Simulation summary

compound & theory & remark & work of separation (WoS) [J m-2] \\
\hline
NiSb$_{2}$(010)/TiO$_{2}$(101) [I4$_{1}$/amd] junction & r2SCAN+rVV10 & this method failed a lab check: work of separation & 0.42 \\
BaPd(010)/InSb(110) junction & r2SCAN+rVV10 & this method failed a lab check: work of separation & 1.15 \\